orthorhombic MgPt₂ (space group Pnma, orthorhombic) by r²SCAN => mean atomic volume 15.4 A^3/atom
monoclinic Ag₅Br₄F₂ (space group C2/m, monoclinic) by r2SCAN+rVV10 => mean atomic volume 22.8 A^3/atom
tetragonal Rb₄Mg₃Br₁₀ (space group I4/mmm, tetragonal) by r2SCAN+rVV10 => mean atomic volume 31.1 A^3/atom
orthorhombic Li₄Ba₃P₄ (space group Immm, orthorhombic) by r²SCAN => mean atomic volume 22.6 A^3/atom
orthorhombic Ca₂Pt₂Si (space group Fdd2, orthorhombic) by r²SCAN => mean atomic volume 20.9 A^3/atom
orthorhombic RbAgCmTe₃ (space group Cmcm, orthorhombic) by r2SCAN+rVV10 => mean atomic volume 33.8 A^3/atom
orthorhombic BaRhH₃ (space group C222₁, orthorhombic) by r²SCAN => mean atomic volume 14.6 A^3/atom
cubic Na₆CdI₈ (space group Fm3̄m, cubic) by r2SCAN+rVV10 => mean atomic volume 34.2 A^3/atom
orthorhombic Ti₃Ga₂Sn (space group Cmmm, orthorhombic) by r²SCAN => mean atomic volume 16.7 A^3/atom
monoclinic Li₃NiCo₂O₆ (space group C2/m, monoclinic) by r2SCAN+U => mean atomic volume 8.1 A^3/atom
orthorhombic K₂HgSn (space group Cmcm, orthorhombic) by r²SCAN => mean atomic volume 37.6 A^3/atom
orthorhombic CaPt₂Ge (space group Cmcm, orthorhombic) by r²SCAN => mean atomic volume 18.2 A^3/atom
tetragonal Zr₄RhSi (space group I422, tetragonal) by r²SCAN => mean atomic volume 19.5 A^3/atom
orthorhombic Cs₂Ag₂ZrSe₄ (space group C222, orthorhombic) by r2SCAN+rVV10 => mean atomic volume 31.2 A^3/atom
RbCuMnCl5 (space group C2/c) by r2SCAN+U+rVV10 => mean atomic volume 25.4 A^3/atom
cubic Y₁₂Ni₆Ag (space group Im3̄, cubic) by r²SCAN => mean atomic volume 24.0 A^3/atom
tetragonal LaPt₂Zn₉ (space group I4₁/amd, tetragonal) by r²SCAN => mean atomic volume 16.1 A^3/atom
orthorhombic Cs₂LiGeCl₅ (space group Cmc2₁, orthorhombic) by r2SCAN+rVV10 => mean atomic volume 30.1 A^3/atom
C13H15NO3 (space group Cc) by r2SCAN+rVV10 => mean atomic volume 8.8 A^3/atom
AuO (space group P21/c) by r²SCAN => mean atomic volume 14.8 A^3/atom
tetragonal Li₂BaSnS₄ (space group I4̄2m, tetragonal) by r²SCAN => mean atomic volume 24.0 A^3/atom
K2Cr2US6 (space group C2/m) by r²SCAN => mean atomic volume 24.0 A^3/atom
rhombohedral Ac₂AsBr₂ (space group R3̄m, rhombohedral) by r2SCAN+rVV10 => mean atomic volume 35.3 A^3/atom
tetragonal Ca₂Pd₅Al₂Sn (space group P4/mbm, tetragonal) by r²SCAN => mean atomic volume 18.3 A^3/atom
tetragonal Dy₂Re₃Si₅ (space group P4/mnc, tetragonal) by r²SCAN => mean atomic volume 16.5 A^3/atom
La6Bi3SbAs2 (space group C2/m) by r2SCAN+rVV10 => mean atomic volume 33.7 A^3/atom
tetragonal CrMnNi₆ (space group P4/mmm, tetragonal) by r²SCAN => mean atomic volume 11.1 A^3/atom
orthorhombic CeYSe₃ (space group Cmcm, orthorhombic) by r2SCAN+rVV10 => mean atomic volume 26.9 A^3/atom
tetragonal ScMn₂Al (space group P4mm, tetragonal) by r²SCAN => mean atomic volume 16.6 A^3/atom
RbWAsO6 (space group P312) by r²SCAN => mean atomic volume 15.6 A^3/atom
triclinic C₁₈H₁₂Br₂N₂Pd (space group P1̄, triclinic) by r2SCAN+rVV10 => mean atomic volume 11.2 A^3/atom
tetragonal Ta₂Pd₉Sn (space group P4/mmm, tetragonal) by r²SCAN => mean atomic volume 15.6 A^3/atom